Simulation summary

With optB86b-vdW, we obtain for a 6-layer stack of BN in Ab Bc Ca Ab Ca Bc stacking (sites lettered from the bottom, anions in capitals) (remark: not checked against measurements) a lattice constant (fixed at the lone layer's) of 2.510 Å, an electrostatic potential step (vacuum above minus below) of 146.3 mV and an out-of-plane 2D polarization (positive upward) of 1.295 pC/m.
With rev-vdW-DF2, we obtain for a bilayer of α-In2Se3-type In2S3 (fourfold side down) on α-In2Se3-type In2S3 (fourfold side up) sliding from AcBbA BcCaB to AcBbA CaAbC stacking (under a vertical pressure of 8 GPa, sites lettered from the bottom, anions in capitals) (remark: not checked against measurements; a layer's own planes slip at some shifts, so it may keep its form only by symmetry) a lattice constant (fixed at the lone layer's) of 3.891 Å, a change in the electrostatic potential step (vacuum above minus below) of -92.1 mV and a switchable 2D polarization (half the magnitude of the change in the vertical dipole per area) of 0.408 pC/m.